Within PET-OMat-S (machine-learned potential), Al4GaP2As3 [I-4m2, #119] is found to have an elastic constant C44 of 54.39 GPa, a Poisson's ratio (Hill average) of 0.251, a Vickers hardness (empirical estimate) of 6.431 GPa, a longitudinal speed of sound in a polycrystal of 6.104 km/s, a transverse speed of sound in a polycrystal of 3.521 km/s and an elastic Debye temperature of 412.6 K.
Within GGA-PBEsol, CdAlBiS [R3m] is found to have an elastic constant C44 of 16.25 GPa, a Poisson's ratio (Hill average) of 0.325, a longitudinal speed of sound in a polycrystal of 3.618 km/s, a transverse speed of sound in a polycrystal of 1.842 km/s and an elastic Debye temperature of 202.0 K.
HgCa2P2 [I4/mmm, #139] was studied in BLYP, where its elastic constant C44 equals -5.86 GPa.
TlLaS2 [R3m, #160] was studied in PET-OMAD-S (machine-learned potential), where its elastic constant C44 equals 15.46 GPa, its Poisson's ratio (Hill average) equals 0.367, its longitudinal speed of sound in a polycrystal equals 3.227 km/s, its transverse speed of sound in a polycrystal equals 1.479 km/s and its elastic Debye temperature equals 163.7 K.
Within PET-OMat-S (machine-learned potential), RhMoWTa [P4mm, #99] is found to have an elastic constant C44 of 84.66 GPa, a Poisson's ratio (Hill average) of 0.372, a longitudinal speed of sound in a polycrystal of 4.760 km/s, a transverse speed of sound in a polycrystal of 2.149 km/s and an elastic Debye temperature of 285.8 K.
Within PET-OMAD-S (machine-learned potential), SnCdPbTe3 [P3m1, #156] is found to have an elastic constant C44 of 25.47 GPa, a Poisson's ratio (Hill average) of 0.318, a longitudinal speed of sound in a polycrystal of 3.031 km/s, a transverse speed of sound in a polycrystal of 1.565 km/s and an elastic Debye temperature of 167.3 K.
Within PET-OMat-S (machine-learned potential), Al2NP [R3m] is found to have an elastic constant C44 of 54.81 GPa, a Poisson's ratio (Hill average) of 0.269, a Vickers hardness (empirical estimate) of 9.083 GPa, a longitudinal speed of sound in a polycrystal of 8.396 km/s, a transverse speed of sound in a polycrystal of 4.721 km/s and an elastic Debye temperature of 631.1 K.
Within MACE-MPA-0 (machine-learned potential), MoVNb4 [P-3m1, #164] is found to have an elastic constant C44 of 65.21 GPa, a Poisson's ratio (Hill average) of 0.414, a longitudinal speed of sound in a polycrystal of 5.228 km/s, a transverse speed of sound in a polycrystal of 2.001 km/s and an elastic Debye temperature of 262.5 K.
Within MACE-MPA-0 (machine-learned potential), Ti4TaRu3Al2 [P4mm] is found to have an elastic constant C44 of 75.59 GPa, a Poisson's ratio (Hill average) of 0.327, a longitudinal speed of sound in a polycrystal of 5.459 km/s, a transverse speed of sound in a polycrystal of 2.769 km/s and an elastic Debye temperature of 371.4 K.
LiAlSnPbO6 [R3] was studied in SevenNet-l3i5 (machine-learned potential), where its elastic constant C44 equals 57.08 GPa, its highest zone-centre vibration of the computed cell equals 619.9 cm⁻¹, its energy of mixing from LiAlPb2O6 and LiAlSn2O6 in the R3 structure equals -2.459 meV/atom, its Poisson's ratio (Hill average) equals 0.250, its longitudinal speed of sound in a polycrystal equals 5.433 km/s and its transverse speed of sound in a polycrystal equals 3.136 km/s.
Au2PtBa3Sb3 [R32, #155] was studied in PET-OMat-S (machine-learned potential), where its elastic constant C44 equals 17.71 GPa, its Poisson's ratio (Hill average) equals 0.312, its longitudinal speed of sound in a polycrystal equals 3.134 km/s, its transverse speed of sound in a polycrystal equals 1.637 km/s and its elastic Debye temperature equals 172.6 K.
Within GGA-PBEsol, Ga3In2PAs4 [R3m, #160] is found to have an elastic constant C44 of 31.58 GPa, a Poisson's ratio (Hill average) of 0.268, a Vickers hardness (empirical estimate) of 5.353 GPa, a longitudinal speed of sound in a polycrystal of 4.610 km/s, a transverse speed of sound in a polycrystal of 2.596 km/s and an elastic Debye temperature of 296.9 K.